Calculated properties

With r²SCAN, we obtain for KCuThTeS2 (space group Cmcm, orthorhombic) a high-frequency dielectric constant ε∞ of 5.31, a frequency of the lowest-lying optic mode at the zone centre of 30 cm-1 and a highest phonon frequency at Γ with the non-analytical term correction of 287 cm-1. With GGA-PBEsol, we obtain for Co2AsS3 (space group P21, monoclinic) (remark: the magnetic order is undecided) a largest atom-resolved magnetic moment of 0.21 μB, a spontaneous magnetization of 0.05 T, a spin polarization ratio at the Fermi energy (absolute value) of 7 % and an energy change from FM to the most stable non-FM ordering of 1 meV per magnetic atom. Calculations on TiTcAl6 intermetallic (space group Cmmm, orthorhombic) with r²SCAN yield a theoretical density of 4.29 g/cm3, a cohesive energy of 4.48 eV/atom and an electronic density of states at the Fermi level N(EF) of 0.317 per eV per atom. With HSE, we obtain for KNaMg2H3F3 (space group R-3m) a calculated energy band gap of 5.8 eV.